Simulation summary

With rev-vdW-DF2, we obtain for the band of the O-H stretch of OH bonded to Hf and Ta (one mode per cell) at the reacting site after the step Ta-O-H* + HfCl4 → Ta-O-HfCl3* + HCl (earlier: TaCl5 binds at O-H and loses Cl as HCl, then H2O replaces the grafted group's Cl with OH, releasing HCl (four times)) on alpha-cristobalite SiO₂ (101) surface carrying 4.9 × 10¹⁴ single silanols/cm² (simulation cell of 1.6 nm²) (remark: such values missed their lab check in r2SCAN+rVV10; the product may have lower forms) a harmonic wavenumber of 3680 cm-1.
Calculations on a complex of a calcium substitutional on hafnium and an interstitial copper atom in monoclinic hafnia (charge +2, spin 1/2, about C1 symmetry, nucleus: Hf with 7 O at 2.04 to 2.23 Å, 2.1 Å from the atom with the most spin) with HSE06 (remark: the isotropic part lacks core polarization) yield an isotropic ¹⁷⁷Hf hyperfine coupling a of -14.4 MHz and an axial ¹⁷⁷Hf hyperfine coupling b (A∥ = a + 2b) of -0.60 MHz.